Computed values

hybrid DFT (HSE06) run on zinc-blende SiGe (F-43m), interstitial C, an ordered alloy, charge +1, spin 1/2, about C2v symmetry, nucleus: Ge with 4 Si at 2.38 to 2.40 Å, 3.33 Å from the atom with the most spin, mean of 4 alike (remark: sensitive to the k-mesh; rough, as it's sensitive to the k-mesh; the isotropic part lacks core polarization) finished: ⁷³Ge A-tensor principal component with the smallest absolute value = -9.47 MHz, ⁷³Ge hyperfine principal value A_2 (ordered by magnitude) = -9.73 MHz, largest-magnitude principal value of the ⁷³Ge hyperfine tensor = -16.7 MHz
hybrid DFT (HSE06) run on rutile GeO2, Ge monovacancy, charge 0, spin 1, about Cs symmetry, nucleus: Ge with 6 O at 1.78 to 2.13 Å, 2.83 Å from the atom with the most spin (remark: a lower, rearranged state exists; the state is in doubt; the ground state is unsure; the isotropic part lacks core polarization) finished: ⁷³Ge A-tensor principal component with the smallest absolute value = -0.57 MHz, ⁷³Ge hyperfine principal value A_2 (ordered by magnitude) = 1.04 MHz, largest-magnitude principal value of the ⁷³Ge hyperfine tensor = 1.10 MHz
hybrid DFT (HSE06) run on diamond-cubic Ge (Fd-3m, no. 227), Ge self-interstitial, at the measured lattice, charge +1, spin 1/2, about Cs symmetry, nucleus: Ge with 4 Ge at 2.43 to 2.50 Å, 3.63 Å from the atom with the most spin (remark: this charge is never the stable one; the isotropic part lacks core polarization) finished: ⁷³Ge A-tensor principal component with the smallest absolute value = -20.1 MHz, ⁷³Ge hyperfine principal value A_2 (ordered by magnitude) = -20.5 MHz, largest-magnitude principal value of the ⁷³Ge hyperfine tensor = -31.0 MHz